First-principles data

At the LDA level, BaO12Ru2SrTe2 (C2) (remark: doubtful: it includes the strain energy of another functional's geometry) shows a SrRuTeO6–BaRuTeO6 mixing energy (P312 endmembers as reference) of 6.980 meV per atom.